r2SCAN predicts that bcc Mo Σ5 (310)[001] symmetrical tilt grain boundary with Li impurity (1 solute atom per 0.78 nm²) (remark: this method missed its lab check) has an E_seg,min (from a bulk Mo substitutional site, negative if bound) of -0.36 eV.